Calculated properties

1. gas-phase proton-transfer reaction Mo(OH)3Cl2 + H2O → Mo(OH)4Cl + HCl: transition-state theory with Eckart tunneling on r2SCAN-D4//ωB97X-D3(BJ) (remark: the same calculation in ωB97M-V missed its lab check on rates) log10 of the rate constant in cm³ molecule⁻¹ s⁻¹ (100 °C, high-pressure limit) -14.8, log10 of the rate constant in cm³ molecule⁻¹ s⁻¹ (200 °C, high-pressure limit) -14.6, log10 of the rate constant in cm³ molecule⁻¹ s⁻¹ (300 °C, high-pressure limit) -14.5, log10 of the rate constant in cm³ molecule⁻¹ s⁻¹ (400 °C, high-pressure limit) -14.3
2. the gas-phase ligand exchange Pt(CH3)2(cod) + BCl3 → Pt(CH3)(cod)Cl + BCl2CH3, cod: 1,5-cyclooctadiene: transition-state theory with Eckart tunneling on PBE0-D3(BJ)//ωB97X-D3(BJ) (remark: not checked against measurements; a far lower saddle may exist) log10 of the rate constant in cm³ molecule⁻¹ s⁻¹ (100 °C, high-pressure limit) -17.9, log10 of the rate constant in cm³ molecule⁻¹ s⁻¹ (200 °C, high-pressure limit) -17.5, log10 of the rate constant in cm³ molecule⁻¹ s⁻¹ (300 °C, high-pressure limit) -17.2, log10 of the rate constant in cm³ molecule⁻¹ s⁻¹ (400 °C, high-pressure limit) -17.0
3. gas-phase silylation WH2Cp2 + SiHCl3 → WH(SiCl3)Cp2 + H2: transition-state theory with Eckart tunneling on ωB97M-V//ωB97X-D3(BJ) (remark: not checked against measurements) log10 of the rate constant in cm³ molecule⁻¹ s⁻¹ (100 °C, high-pressure limit) -36.8, log10 of the rate constant in cm³ molecule⁻¹ s⁻¹ (200 °C, high-pressure limit) -32.0, log10 of the rate constant in cm³ molecule⁻¹ s⁻¹ (300 °C, high-pressure limit) -28.8, log10 of the rate constant in cm³ molecule⁻¹ s⁻¹ (400 °C, high-pressure limit) -26.6
4. the gas-phase protolysis Ti(N(CH3)2)4 + (CH3)3CNH2 → Ti((CH3)3CNH)(N(CH3)2)3 + HN(CH3)2: transition-state theory with Eckart tunneling on PW6B95-D3(BJ)//ωB97X-D3(BJ) (remark: the same calculation in ωB97M-V missed its lab check on rates) log10 of the rate constant in cm³ molecule⁻¹ s⁻¹ (100 °C, high-pressure limit) -23.9, log10 of the rate constant in cm³ molecule⁻¹ s⁻¹ (200 °C, high-pressure limit) -22.3, log10 of the rate constant in cm³ molecule⁻¹ s⁻¹ (300 °C, high-pressure limit) -21.2, log10 of the rate constant in cm³ molecule⁻¹ s⁻¹ (400 °C, high-pressure limit) -20.4
5. gas-phase oxidative addition Pt(CH3)2(cod) + HBr → PtH(CH3)2(cod)Br, cod: 1,5-cyclooctadiene: transition-state theory with Eckart tunneling on PBE0-D3(BJ)//ωB97X-D3(BJ) (remark: the same calculation in ωB97M-V missed its lab check on rates; may be far slower at low pressure) log10 of the rate constant in cm³ molecule⁻¹ s⁻¹ (100 °C, high-pressure limit) -22.5, log10 of the rate constant in cm³ molecule⁻¹ s⁻¹ (200 °C, high-pressure limit) -20.6, log10 of the rate constant in cm³ molecule⁻¹ s⁻¹ (300 °C, high-pressure limit) -19.4, log10 of the rate constant in cm³ molecule⁻¹ s⁻¹ (400 °C, high-pressure limit) -18.5
6. gas-phase protolysis MoHCp2F + HF → MoCp2F2 + H2: transition-state theory with Eckart tunneling on ωB97M-V//ωB97X-D3(BJ) (remark: this method missed its lab check on rates) log10 of the rate constant in cm³ molecule⁻¹ s⁻¹ (100 °C, high-pressure limit) -36.7, log10 of the rate constant in cm³ molecule⁻¹ s⁻¹ (200 °C, high-pressure limit) -31.6, log10 of the rate constant in cm³ molecule⁻¹ s⁻¹ (300 °C, high-pressure limit) -28.2, log10 of the rate constant in cm³ molecule⁻¹ s⁻¹ (400 °C, high-pressure limit) -25.8
7. the gas-phase protolysis WOF2I2 + HI → WOFI3 + HF: transition-state theory with Eckart tunneling on ωB97M-V//ωB97X-D3(BJ) (remark: this method missed its lab check on rates) log10 of the rate constant in cm³ molecule⁻¹ s⁻¹ (100 °C, high-pressure limit) -24.2, log10 of the rate constant in cm³ molecule⁻¹ s⁻¹ (200 °C, high-pressure limit) -22.0, log10 of the rate constant in cm³ molecule⁻¹ s⁻¹ (300 °C, high-pressure limit) -20.5, log10 of the rate constant in cm³ molecule⁻¹ s⁻¹ (400 °C, high-pressure limit) -19.4
8. gas-phase abstraction by OH from Ir(EtCp)(CO)2, giving Ir(cyclo[C(CH2CH2)CHCHCHCH])(CO)2 and H2O: transition-state theory with Eckart tunneling on PBE0-D3(BJ)//ωB97X-D3(BJ) (remark: not checked against measurements) log10 of the rate constant in cm³ molecule⁻¹ s⁻¹ (100 °C, high-pressure limit) -10.9, log10 of the rate constant in cm³ molecule⁻¹ s⁻¹ (200 °C, high-pressure limit) -11.5, log10 of the rate constant in cm³ molecule⁻¹ s⁻¹ (300 °C, high-pressure limit) -11.7, log10 of the rate constant in cm³ molecule⁻¹ s⁻¹ (400 °C, high-pressure limit) -11.9
9. gas-phase protolysis Pt(CH3)2(cod) + (CH3)3CNH2 → Pt((CH3)3CNH)(CH3)(cod) + CH4, cod: 1,5-cyclooctadiene: transition-state theory with Eckart tunneling on PBE0-D3(BJ)//ωB97X-D3(BJ) (remark: the same calculation in ωB97M-V missed its lab check on rates) log10 of the rate constant in cm³ molecule⁻¹ s⁻¹ (100 °C, high-pressure limit) -36.5, log10 of the rate constant in cm³ molecule⁻¹ s⁻¹ (200 °C, high-pressure limit) -32.5, log10 of the rate constant in cm³ molecule⁻¹ s⁻¹ (300 °C, high-pressure limit) -29.7, log10 of the rate constant in cm³ molecule⁻¹ s⁻¹ (400 °C, high-pressure limit) -27.6
10. the gas-phase protolysis Ru(dmpd)2 + CH3OH → Ru(CH3O)(dmpd) + Hdmpd, Hdmpd: 2,4-dimethyl-1,3-pentadiene, dmpd: 2,4-dimethylpentadienyl: transition-state theory with Eckart tunneling on ωB97M-V//ωB97X-D3(BJ) (remark: this method missed its lab check on rates) log10 of the rate constant in cm³ molecule⁻¹ s⁻¹ (100 °C, high-pressure limit) -25.7, log10 of the rate constant in cm³ molecule⁻¹ s⁻¹ (200 °C, high-pressure limit) -23.0, log10 of the rate constant in cm³ molecule⁻¹ s⁻¹ (300 °C, high-pressure limit) -21.5, log10 of the rate constant in cm³ molecule⁻¹ s⁻¹ (400 °C, high-pressure limit) -20.4
11. the gas-phase abstraction Mo((CH3)3CN)2Cl2 + H → Mo(CH3C(CH2)(CH3)N)((CH3)3CN)Cl2 + H2: transition-state theory with Eckart tunneling on ωB97M-V//ωB97X-D3(BJ) (remark: not checked against measurements) log10 of the rate constant in cm³ molecule⁻¹ s⁻¹ (100 °C, high-pressure limit) -16.5, log10 of the rate constant in cm³ molecule⁻¹ s⁻¹ (200 °C, high-pressure limit) -15.3, log10 of the rate constant in cm³ molecule⁻¹ s⁻¹ (300 °C, high-pressure limit) -14.5, log10 of the rate constant in cm³ molecule⁻¹ s⁻¹ (400 °C, high-pressure limit) -13.8
12. gas-phase abstraction step [Ni(dmap)2] + CH3 → [Ni(CH3N(CH3)CH2C(CH3)O)(dmap)] + CH4, dmap: 1-dimethylamino-2-propoxide: transition-state theory with Eckart tunneling on ωB97M-V//ωB97X-D3(BJ) (remark: not checked against measurements) log10 of the rate constant in cm³ molecule⁻¹ s⁻¹ (100 °C, high-pressure limit) -15.8, log10 of the rate constant in cm³ molecule⁻¹ s⁻¹ (200 °C, high-pressure limit) -15.1, log10 of the rate constant in cm³ molecule⁻¹ s⁻¹ (300 °C, high-pressure limit) -14.7, log10 of the rate constant in cm³ molecule⁻¹ s⁻¹ (400 °C, high-pressure limit) -14.3
13. gas-phase proton-transfer reaction SnH2Cl2 + H2 → SnH3Cl + HCl: transition-state theory with Eckart tunneling on CCSD(T)//ωB97X-D3(BJ) (remark: the same calculation in ωB97M-V missed its lab check on rates; its basis overbinds saddles with such heavy atoms, so the barrier is probably too low) log10 of the rate constant in cm³ molecule⁻¹ s⁻¹ (100 °C, high-pressure limit) -37.1, log10 of the rate constant in cm³ molecule⁻¹ s⁻¹ (200 °C, high-pressure limit) -31.7, log10 of the rate constant in cm³ molecule⁻¹ s⁻¹ (300 °C, high-pressure limit) -28.2, log10 of the rate constant in cm³ molecule⁻¹ s⁻¹ (400 °C, high-pressure limit) -25.8
14. the gas-phase protolysis SiH(N(CH3)2)3 + HI → SiI(N(CH3)2)3 + H2: transition-state theory with Eckart tunneling on PBE0-D3(BJ)//ωB97X-D3(BJ) (remark: the same calculation in ωB97M-V missed its lab check on rates; a far lower saddle may exist) log10 of the rate constant in cm³ molecule⁻¹ s⁻¹ (100 °C, high-pressure limit) -27.1, log10 of the rate constant in cm³ molecule⁻¹ s⁻¹ (200 °C, high-pressure limit) -24.4, log10 of the rate constant in cm³ molecule⁻¹ s⁻¹ (300 °C, high-pressure limit) -22.5, log10 of the rate constant in cm³ molecule⁻¹ s⁻¹ (400 °C, high-pressure limit) -21.2
15. gas-phase silylation Mo((CH3)3CN)2Cl2 + Si2H6 → Mo((CH3)3CN)2(SiH3)Cl + SiH3Cl: transition-state theory with Eckart tunneling on PBE0-D3(BJ)//ωB97X-D3(BJ) (remark: not checked against measurements) log10 of the rate constant in cm³ molecule⁻¹ s⁻¹ (100 °C, high-pressure limit) -31.9, log10 of the rate constant in cm³ molecule⁻¹ s⁻¹ (200 °C, high-pressure limit) -28.5, log10 of the rate constant in cm³ molecule⁻¹ s⁻¹ (300 °C, high-pressure limit) -26.3, log10 of the rate constant in cm³ molecule⁻¹ s⁻¹ (400 °C, high-pressure limit) -24.7
16. gas-phase reaction MoH2Cp2 + cyclo[CH2SiH2CH2SiH2] → MoH(CH2SiH2CH2SiH3)Cp2, second reactant: a molecular model of a carbosilane ring of two Si; surface modeled: a low-k organosilicate: transition-state theory with Eckart tunneling on r2SCAN-D4//ωB97X-D3(BJ) (remark: not checked against measurements) log10 of the rate constant in cm³ molecule⁻¹ s⁻¹ (100 °C, high-pressure limit) -47.3, log10 of the rate constant in cm³ molecule⁻¹ s⁻¹ (200 °C, high-pressure limit) -40.3, log10 of the rate constant in cm³ molecule⁻¹ s⁻¹ (300 °C, high-pressure limit) -35.8, log10 of the rate constant in cm³ molecule⁻¹ s⁻¹ (400 °C, high-pressure limit) -32.6
17. the gas-phase protolysis ScCp2Cl + HCl → ScCpCl2 + CpH: transition-state theory with Eckart tunneling on PW6B95-D3(BJ)//ωB97X-D3(BJ) (remark: the same calculation in ωB97M-V missed its lab check on rates) log10 of the rate constant in cm³ molecule⁻¹ s⁻¹ (100 °C, high-pressure limit) -15.1, log10 of the rate constant in cm³ molecule⁻¹ s⁻¹ (200 °C, high-pressure limit) -14.8, log10 of the rate constant in cm³ molecule⁻¹ s⁻¹ (300 °C, high-pressure limit) -14.6, log10 of the rate constant in cm³ molecule⁻¹ s⁻¹ (400 °C, high-pressure limit) -14.4
18. vapor-phase oxidative addition (OA) step Pt(CH3)2 + SiHCl3 → PtH(SiCl3)(CH3)2: transition-state theory with Eckart tunneling on CCSD(T)//ωB97X-D3(BJ) (remark: the same calculation in ωB97M-V missed its lab check on rates; in ωB97M-V at 300 °C it's limited by collisions, so only an upper bound; overstated, as the saddle lies below the reactants; may be far slower at low pressure; its basis overbinds saddles with such heavy atoms, so the barrier is probably too low) log10 of the rate constant in cm³ molecule⁻¹ s⁻¹ (100 °C, high-pressure limit) -9.6, log10 of the rate constant in cm³ molecule⁻¹ s⁻¹ (200 °C, high-pressure limit) -9.6, log10 of the rate constant in cm³ molecule⁻¹ s⁻¹ (300 °C, high-pressure limit) -9.5, log10 of the rate constant in cm³ molecule⁻¹ s⁻¹ (400 °C, high-pressure limit) -9.5
19. gas-phase protolysis Hf(N(CH3)2)3Cp + HI → Hf(N(CH3)2)3I + CpH: transition-state theory with Eckart tunneling on PBE0-D3(BJ)//ωB97X-D3(BJ) (remark: the same calculation in ωB97M-V missed its lab check on rates; a far lower saddle may exist) log10 of the rate constant in cm³ molecule⁻¹ s⁻¹ (100 °C, high-pressure limit) -28.5, log10 of the rate constant in cm³ molecule⁻¹ s⁻¹ (200 °C, high-pressure limit) -25.4, log10 of the rate constant in cm³ molecule⁻¹ s⁻¹ (300 °C, high-pressure limit) -23.4, log10 of the rate constant in cm³ molecule⁻¹ s⁻¹ (400 °C, high-pressure limit) -22.0
20. gas-phase proton-transfer reaction Sn(CH3)2I2 + HI → Sn(CH3)I3 + CH4: transition-state theory with Eckart tunneling on PW6B95-D3(BJ)//ωB97X-D3(BJ) (remark: the same calculation in ωB97M-V missed its lab check on rates) log10 of the rate constant in cm³ molecule⁻¹ s⁻¹ (100 °C, high-pressure limit) -28.5, log10 of the rate constant in cm³ molecule⁻¹ s⁻¹ (200 °C, high-pressure limit) -25.5, log10 of the rate constant in cm³ molecule⁻¹ s⁻¹ (300 °C, high-pressure limit) -23.4, log10 of the rate constant in cm³ molecule⁻¹ s⁻¹ (400 °C, high-pressure limit) -21.9
21. the gas-phase protolysis Rh(CH2CHCHCH2)Cp + HBr → Rh(CH2CHCHCH2)Br + CpH: transition-state theory with Eckart tunneling on PW6B95-D3(BJ)//ωB97X-D3(BJ) (remark: the same calculation in ωB97M-V missed its lab check on rates) log10 of the rate constant in cm³ molecule⁻¹ s⁻¹ (100 °C, high-pressure limit) -24.7, log10 of the rate constant in cm³ molecule⁻¹ s⁻¹ (200 °C, high-pressure limit) -22.4, log10 of the rate constant in cm³ molecule⁻¹ s⁻¹ (300 °C, high-pressure limit) -20.9, log10 of the rate constant in cm³ molecule⁻¹ s⁻¹ (400 °C, high-pressure limit) -19.8
22. gas-phase protonolysis MoOCl3 + HN(CH3)2 → MoO(N(CH3)2)Cl2 + HCl: transition-state theory with Eckart tunneling on PBE0-D3(BJ)//ωB97X-D3(BJ) (remark: the same calculation in ωB97M-V missed its lab check on rates; the pair may be trapped as a complex) log10 of the rate constant in cm³ molecule⁻¹ s⁻¹ (100 °C, high-pressure limit) -16.8, log10 of the rate constant in cm³ molecule⁻¹ s⁻¹ (200 °C, high-pressure limit) -16.5, log10 of the rate constant in cm³ molecule⁻¹ s⁻¹ (300 °C, high-pressure limit) -16.2, log10 of the rate constant in cm³ molecule⁻¹ s⁻¹ (400 °C, high-pressure limit) -15.9
23. the gas-phase protolysis Ta(CH3)3Cl2 + N2H4 → Ta(NH2NH)(CH3)2Cl2 + CH4: transition-state theory with Eckart tunneling on PBE0-D3(BJ)//ωB97X-D3(BJ) (remark: the same calculation in ωB97M-V missed its lab check on rates) log10 of the rate constant in cm³ molecule⁻¹ s⁻¹ (100 °C, high-pressure limit) -18.0, log10 of the rate constant in cm³ molecule⁻¹ s⁻¹ (200 °C, high-pressure limit) -17.5, log10 of the rate constant in cm³ molecule⁻¹ s⁻¹ (300 °C, high-pressure limit) -17.2, log10 of the rate constant in cm³ molecule⁻¹ s⁻¹ (400 °C, high-pressure limit) -16.9
24. vapor-phase ligand metathesis of RuH3(O)F with SiH4 giving RuH4(O) and SiH3F: transition-state theory with Eckart tunneling on ωB97M-V//ωB97X-D3(BJ) (remark: not checked against measurements; a species has a lower, rearranged form) log10 of the rate constant in cm³ molecule⁻¹ s⁻¹ (100 °C, high-pressure limit) -16.4, log10 of the rate constant in cm³ molecule⁻¹ s⁻¹ (200 °C, high-pressure limit) -15.7, log10 of the rate constant in cm³ molecule⁻¹ s⁻¹ (300 °C, high-pressure limit) -15.3, log10 of the rate constant in cm³ molecule⁻¹ s⁻¹ (400 °C, high-pressure limit) -14.9
25. gas-phase proton-transfer reaction Mo(CH3O)F5 + CH3OH → Mo(CH3O)2F4 + HF: transition-state theory with Eckart tunneling on PBE0-D3(BJ)//ωB97X-D3(BJ) (remark: the same calculation in ωB97M-V missed its lab check on rates) log10 of the rate constant in cm³ molecule⁻¹ s⁻¹ (100 °C, high-pressure limit) -21.6, log10 of the rate constant in cm³ molecule⁻¹ s⁻¹ (200 °C, high-pressure limit) -20.3, log10 of the rate constant in cm³ molecule⁻¹ s⁻¹ (300 °C, high-pressure limit) -19.4, log10 of the rate constant in cm³ molecule⁻¹ s⁻¹ (400 °C, high-pressure limit) -18.8
26. gas-phase protolysis MgCp2 + N2H4 → Mg(NH2NH)Cp + CpH: transition-state theory with Eckart tunneling on ωB97M-V//ωB97X-D3(BJ) (remark: this method missed its lab check on rates) log10 of the rate constant in cm³ molecule⁻¹ s⁻¹ (100 °C, high-pressure limit) -23.7, log10 of the rate constant in cm³ molecule⁻¹ s⁻¹ (200 °C, high-pressure limit) -21.6, log10 of the rate constant in cm³ molecule⁻¹ s⁻¹ (300 °C, high-pressure limit) -20.1, log10 of the rate constant in cm³ molecule⁻¹ s⁻¹ (400 °C, high-pressure limit) -19.0
27. vapor-phase ligand metathesis of SiH3I with BH3 giving SiH4 and BH2I: transition-state theory with Eckart tunneling on CCSD(T)//ωB97X-D3(BJ) (remark: not checked against measurements; its basis overbinds saddles with such heavy atoms, so the barrier is probably too low) log10 of the rate constant in cm³ molecule⁻¹ s⁻¹ (100 °C, high-pressure limit) -20.2, log10 of the rate constant in cm³ molecule⁻¹ s⁻¹ (200 °C, high-pressure limit) -18.6, log10 of the rate constant in cm³ molecule⁻¹ s⁻¹ (300 °C, high-pressure limit) -17.6, log10 of the rate constant in cm³ molecule⁻¹ s⁻¹ (400 °C, high-pressure limit) -16.8
28. vapor-phase ligand metathesis of SiHCl3 with SiF4 giving SiHCl2F and SiClF3: transition-state theory with Eckart tunneling on PW6B95-D3(BJ)//ωB97X-D3(BJ) (remark: not checked against measurements) log10 of the rate constant in cm³ molecule⁻¹ s⁻¹ (100 °C, high-pressure limit) -36.3, log10 of the rate constant in cm³ molecule⁻¹ s⁻¹ (200 °C, high-pressure limit) -31.6, log10 of the rate constant in cm³ molecule⁻¹ s⁻¹ (300 °C, high-pressure limit) -28.6, log10 of the rate constant in cm³ molecule⁻¹ s⁻¹ (400 °C, high-pressure limit) -26.4
29. the gas-phase protolysis GeHI3 + HI → GeI4 + H2: transition-state theory with Eckart tunneling on r2SCAN-D4//ωB97X-D3(BJ) (remark: the same calculation in ωB97M-V missed its lab check on rates) log10 of the rate constant in cm³ molecule⁻¹ s⁻¹ (100 °C, high-pressure limit) -34.9, log10 of the rate constant in cm³ molecule⁻¹ s⁻¹ (200 °C, high-pressure limit) -30.4, log10 of the rate constant in cm³ molecule⁻¹ s⁻¹ (300 °C, high-pressure limit) -27.4, log10 of the rate constant in cm³ molecule⁻¹ s⁻¹ (400 °C, high-pressure limit) -25.3
30. the gas-phase protolysis GeH4 + CH3SH → GeH3SCH3 + H2: transition-state theory with Eckart tunneling on ωB97M-V//ωB97X-D3(BJ) (remark: this method missed its lab check on rates) log10 of the rate constant in cm³ molecule⁻¹ s⁻¹ (100 °C, high-pressure limit) -42.5, log10 of the rate constant in cm³ molecule⁻¹ s⁻¹ (200 °C, high-pressure limit) -36.5, log10 of the rate constant in cm³ molecule⁻¹ s⁻¹ (300 °C, high-pressure limit) -32.4, log10 of the rate constant in cm³ molecule⁻¹ s⁻¹ (400 °C, high-pressure limit) -29.4
31. vapor-phase ligand metathesis of Co(CH2CHCH2)(CO)3 with AlH(CH3)2 giving CoH(CO)3 and Al(CH2CHCH2)(CH3)2: transition-state theory with Eckart tunneling on PBE0-D3(BJ)//ωB97X-D3(BJ) (ωB97X-V for some structures) (remark: not checked against measurements) log10 of the rate constant in cm³ molecule⁻¹ s⁻¹ (100 °C, high-pressure limit) -21.5, log10 of the rate constant in cm³ molecule⁻¹ s⁻¹ (200 °C, high-pressure limit) -20.1, log10 of the rate constant in cm³ molecule⁻¹ s⁻¹ (300 °C, high-pressure limit) -19.1, log10 of the rate constant in cm³ molecule⁻¹ s⁻¹ (400 °C, high-pressure limit) -18.3
32. gas-phase CpH elimination InCp + HCl → InCl + HCp: transition-state theory with Eckart tunneling on PW6B95-D3(BJ)//ωB97X-D3(BJ) (remark: the same calculation in ωB97M-V missed its lab check on rates) log10 of the rate constant in cm³ molecule⁻¹ s⁻¹ (100 °C, high-pressure limit) -18.2, log10 of the rate constant in cm³ molecule⁻¹ s⁻¹ (200 °C, high-pressure limit) -17.0, log10 of the rate constant in cm³ molecule⁻¹ s⁻¹ (300 °C, high-pressure limit) -16.2, log10 of the rate constant in cm³ molecule⁻¹ s⁻¹ (400 °C, high-pressure limit) -15.7